crystal & symmetry & method & result \\
\hline
FO3ScTe & P21/m, #11 & r²SCAN & formation enthalpy -2.56 eV per atom \\
BaK2SnTe4 & I-42m, #121 & derived from HSE06, and from the study of doping limits (r²SCAN+rVV10, against HSE06's band edges) & Fermi energy range ΔE_F between the two doping limits 0.39 eV \\